LC-ωPBE-D3(BJ)/SMD//B3LYP-D4 run on Si–N bond rupture in the Si(OSiH3)2(OH)-NHSiH3 cluster model of silicon oxynitride on reaction with H2O in aqueous medium, alt. to lowest path found, associative mechanism, pure H₂O, 3 additional explicit H₂O (remark: this method missed its lab check; ωB97M-V's Si-N barriers are far below those from measured etch rates) finished: overall free-energy barrier ΔG‡ (25 °C, largest climb from the reactants or any earlier minimum) = 81.2 kJ/mol
harmonic transition-state theory on optB88-vdW//rev-vdW-DF2 run on dissociation of adsorbed SiFI into SiI* and F* on Si-terminated t-WSi2(112) (tetragonal) (remark: the same calculation in rev-vdW-DF2 missed its lab check on barriers) finished: log10(kf/s⁻¹) at 200 °C = 4.9, log10(kf/s⁻¹) at 300 °C = 6.3, log10(kf/s⁻¹) at 400 °C = 7.3, common logarithm of the rate constant of the back reaction in s⁻¹ per site, at 300 °C and unit coverages = 3.7
ωB97M-V//ωB97X-D3(BJ) run on gas-phase ion-pair formation e⁻ + Mo(PhEt)(CO)2 → Mo(PhEt)(CO)⁻ + CO⁺ + e⁻, PhEt: ethylbenzene (remark: not checked against measurements) finished: thermochemical onset at 0 K = 15.48 eV
ωB97M-V/SMD//B3LYP-D4 with no outer waters run on aqueous-phase [Ga(C2H2O2S)(H2O)4]+, octahedral, singlet, ligand bound by 1 carboxyl O and 1 thiol S; ligand, in any protonation state: thioglycolate finished: HOMO energy level (E_HOMO) = -8.810 eV, lowest unoccupied MO energy (orbital may be spatially diffuse) = 0.290 eV, solvation energy ΔE_solv in implicit solvent = -501.0 kJ/mol, dipole moment about the center of mass = 23.79 D